Simulation summary

We ran RPBE//rev-vdW-DF2 on the elementary step CCCHC(O)CO* + * → CCCHCO* + CO* on Rh(100) and found that its activation energy from the adsorbed reactant is 0.22 eV.